Computed values

- Al2O3 with an amorphous structure, reaction Al-O + H2O → Al-OH + H-O of one molecule with one Al-O bond, at one 1.83 Å bond selected for low transition-state and product energies, attacked Al coordinated by 5 O, leaving O by 3 Al, Al–O–Al angles of 118° and 148° to the breaking bond: r2SCAN+rVV10 (remark: this method missed its lab check on reaction energies; a learned potential made the glass; other bonds change too; the search is unsure in glasses with a metal; includes a lasting rearrangement of the glass) Gibbs free energy of reaction at 25 °C with each gas at 1 bar -0.45 eV, Gibbs free energy of reaction at 400 °C with each gas at 1 bar 0.20 eV, Gibbs free energy of reaction at 900 °C with each gas at 1 bar 1.03 eV
- cyclo[CH2CH2CH2CHCH]* + * → cyclo[CH2CH2CHCHCH]* + H* over Ir(211): harmonic transition-state theory on optB88-vdW//rev-vdW-DF2 (remark: the same calculation in rev-vdW-DF2 missed its lab check on barriers) log10 kf(200 °C) in s⁻¹ 10.9, log10 kf(300 °C) in s⁻¹ 11.3, log10 kf(400 °C) in s⁻¹ 11.6, log10 of the backward rate constant in site⁻¹ s⁻¹ at 300 °C and unit coverages 4.7, log10 of the reactive sticking probability at 300 °C 0.0
- the gas-phase dissociation V(OH)3 → V(OH)2 + OH: PBE0-D3(BJ)//ωB97X-D3(BJ) (remark: not checked against measurements) 0 K bond dissociation energy 3.83 eV
- arsenic(III) selenide (#12), antimony at the arsenic position, 4i Wyckoff site, 3 Se neighbours, mean distance 2.47 Å: r2SCAN+rVV10 nearest-neighbor Sb-Se distance (charge state 0) 2.59 Å, displacement of Sb from the lattice site in charge state 0 0.18 Å
- indium(III) phosphide (#216), constant hydrostatic P = 8 GPa, tension ∥ [111], other σij relaxed, σ and ε referenced to the state under P alone: PBEsol true stress in tension at 15% strain 17.4 GPa, true stress in tension at 17.5% strain 19.4 GPa, true stress in tension at 20% strain 20.7 GPa, true stress in tension at 22.5% strain 21.4 GPa, true stress in tension at 25% strain 21.6 GPa, true stress in tension at 27.5% strain 21.3 GPa
- low-density a-InGaZnO4 model with ρ = 5.53 g·cm⁻³, Ga atom (bonded to 4 O at 1.84 to 1.87 Å), no defects, quench #5: r2SCAN with semicore states (remark: such values missed their lab check; a learned potential made the glass; the sign means little, as η is near 1) ⁷¹Ga C_Q 14.2 MHz
- methylated amorphous SiO2 as a model for SiOCH, with 2.8 Si–CH3 nm⁻² and 1.4 OH nm⁻², reaction O-H* + AlMe3 → O-AlMe2* + CH4 (AlMe3 = trimethylaluminium), slab cell with a surface area of 1.45 nm²: HSE06-D3(BJ)//r2SCAN+rVV10 (remark: not checked against measurements; one patch of a glass that a learned potential made; the slab may have a lower form) adsorbed-product state energy with respect to the isolated reactants -2.31 eV, reaction energy between isolated reactants and isolated products -2.14 eV, energy required to desorb the gaseous product 0.17 eV
- H–Si(110) (one Si–H bond per surface Si), band of the antisymmetric Si-C stretch of CH3 bonded to Si (mixed with the rock of CH3 bonded to Si; one mode per cell) at the reacting site after the step Si-H* + SiMe3(NMe2) → Si-SiMe3* + HNMe2, A_cell = 1.3 nm²: rev-vdW-DF2 (remark: the product may have lower forms) harmonic vibrational wavenumber ν̃ 670 cm-1
- Hf (P63/mmc), Ru migration by the vacancy mechanism, on Hf's site, paired with a vacancy of Hf: PBEsol on r2SCAN geometries (remark: the same calculation in r2SCAN missed its lab check on differences between solutes) diffusion activation energy at the equilibrium vacancy concentration 3.04 eV, activation energy for diffusion with a frozen-in vacancy concentration 0.69 eV
- Mg-Ti codoped zincblende AlN with 8.33% and 8.33% of the cations replaced, respectively, zero stress, one Al40Mg4Ti4N48 special quasirandom structure (SQS): PBEsol (remark: not checked against measurements) ΔE vs. wurtzite (B4) 39.9 meV per formula unit
- bare (-111) surface of monoclinic HfO2, Zn atom (bonded to 2 C, and to 2 O of the surface) of intact adsorbed ZnEt2, adsorption density 0.76 nm⁻²: r2SCAN ΔSCF on r2SCAN+rVV10 geometries (remark: not checked against measurements) core-level Zn 2p3/2 binding-energy shift (relative to Zn bonded to 2 C in gaseous ZnEt2) -2.03 eV, initial-state part of the Zn 2p3/2 shift (relative to Zn bonded to 2 C in gaseous ZnEt2) -0.66 eV, final-state (screening) part of the Zn 2p3/2 shift (relative to Zn bonded to 2 C in gaseous ZnEt2) -1.37 eV
- wurtzite GaN (10-10) slab model (space group P63mc, 6 cation layers, no substrate), 2 by 1 cell, each surface having taken up 3 H2O for every 33 Å²: r2SCAN+rVV10 (remark: this method missed its lab check) surface energy γ (mean of both faces, relative to the crystal and free H2O at 0 K) -0.88 J/m^2, binding energy per adsorbed H2O relative to the pristine film (negative for favorable binding) -2.045 eV
- gas-phase dissociation ZrCpBr2 → ZrBr2 + Cp: r2SCAN-D4//ωB97X-D3(BJ) (remark: not checked against measurements) 0 K bond dissociation energy 4.59 eV
- Rh(100) surface carrying 10.5 adsorbed oxygen atoms per nm², with no termination before adsorption, A = 1.15 nm² per surface cell: r2SCAN+rVV10 (remark: a rebuilt layer, which a real surface needn't reach; its electronic state is in doubt) number of cleaved back bonds in the supercell 16
- isolated Ir adatom on strained Ti(0001) (in-plane εxx = εyy = −1.5%): r2SCAN+rVV10 (remark: this method missed its lab check on metal adatoms) E_ads (vs. isolated atom, negative = bound) -8.111 eV
- one Mn atom on free-standing graphene with a Stone-Wales defect: rev-vdW-DF2 on r2SCAN+rVV10 geometries (remark: not checked against measurements; assumes that the spin changes freely) permeation barrier across the sheet, referenced to the landing site 2.87 eV
- bare (110)-oriented tungsten surface, C atom (bonded to 3 H and C; one of 3 alike) of intact adsorbed (2,4-dimethylpentadienyl)(ethylcyclopentadienyl)ruthenium, adsorption density 0.88 nm⁻²: PBEsol ΔSCF on r2SCAN+rVV10 geometries (remark: not checked against measurements; partly dissociated, with a bond stretched by over 18%) core-level C 1s binding-energy shift (relative to C bonded to 3 H and C in gaseous Ru(EtCp)(dmpd), 1.50 Å from its heavy neighbour, after adding the adsorbate-free surface's work function) -0.35 eV
- 4H-SiC (P63mc), Mo on Si's site, on the quasi-cubic site of Si, net spin 2 μB at charge 0 and 3 μB at charge -1: HSE06 (remark: the spin is unsure; such values missed their lab check) relaxation energy in charge state 0, from the equilibrium geometry of charge state -1 0.29 eV, Huang-Rhys parameter for charge state 0, from the relaxed geometry of charge state -1 3.8, ħΩ (charge 0, 0/-1 configuration coordinate) 67 meV, relaxation energy in charge state -1, from the equilibrium geometry of charge state 0 0.26 eV, Huang-Rhys parameter for charge state -1, from the relaxed geometry of charge state 0 3.5, ħΩ (charge -1, 0/-1 configuration coordinate) 61 meV
- NH2/NH-terminated β-Si3N4(0001) with 6.0 NH2 nm⁻² and 6.0 NH nm⁻², Hf atom (in Cl2H3HfN2; bonded to 2 N and 2 Cl, and to 4 N of the surface) of the adsorbed product of the step N-HfCl3* + N2H4 → N-HfCl2(NHNH2)* + HCl (earlier: HfCl4 binds at N-H and loses Cl as HCl), adsorption density 0.67 nm⁻²: r2SCAN+rVV10 (remark: the product may have lower forms) height along the surface normal, measured from the adsorbate-free slab's topmost heavy atom 0.7 Å
- amorphous In-Ga-Zn oxide (In:Ga:Zn = 1:3:2), O atom (bonded to 3 Ga and 1 Zn; 2.67 Å from the defect) at an O vacancy holding one H (charge -1; as H on metal; the missing O was bonded to 1 Ga and 3 Zn; nearest metals Ga at 1.6 Å, Zn at 1.6 Å, Ga at 2.0 Å, Ga at 3.2 Å and Ga at 3.3 Å): LAK on r2SCAN geometries (remark: such values missed their lab check; a learned potential made the glass; it may ionize in a larger cell; metals trap two of the electrons, and in HSE06 such forms are almost never as stable as charge +1) ¹⁷O quadrupole coupling constant (C_Q) -2.18 MHz
- 1L-WS2/1L-MoS2/1L-WS2 (AbA CaC AbA), stacking sequence read from the bottom up, capital letters denote anions, lattice-matched by strain: HSE06-D3(BJ) on r2SCAN+rVV10 geometries (remark: not checked against measurements) electrostatic potential difference (vacuum above minus vacuum below) 0.0 mV, vertical 2D polarization (up is positive) 0.000 pC/m
- gas-phase DEA channel TiF4(thf) + e⁻ → TiF3(thf)⁻ (weakly bound fragment complex) + F, thf: tetrahydrofuran: B2GP-PLYP-D3(BJ)//ωB97X-D3(BJ) (remark: not checked against measurements; a ground state's spin is unsure) reaction threshold energy from thermochemistry at 0 K 5.29 eV
- amorphous mixed oxide of indium, gallium and zinc in the atomic proportions 3:1:2, In atom (with a share of the trapped electrons; neighbours O at 2.19, 2.19 and 2.23 Å; H at 2.33 Å; nearest metal In at 3.02 Å; 2.1 Å from the defect) at an O vacancy holding one H (charge -1; as H on metal; the missing O was bonded to 2 In, 1 Ga and 1 Zn; nearest metals Zn at 1.9 Å, Ga at 2.0 Å, In at 2.1 Å, In at 2.4 Å and Ga at 3.4 Å): HSE06 on r2SCAN geometries (remark: such values missed their lab check, which had only other elements; a learned potential made the glass; it may ionize in a larger cell; metals trap two of the electrons, and in HSE06 such forms are almost never as stable as charge +1; the sign means little, as η is near 1) ¹¹⁵In quadrupolar coupling constant C_Q -161 MHz, EFG tensor asymmetry 0.95
- NaCl-type lanthanum monosulfide, cell and coordinates from the r²SCAN meta-GGA: PBEsol + Boltzmann transport with a constant relaxation time (remark: the same calculation in r2SCAN missed its lab check on Hall coefficients for a constant mean free path; without dispersion, so weakly bound layers or chains may lie too far apart) low-field Hall coefficient R0 at T = 295 K -2.83 ×10⁻¹⁰ m³/C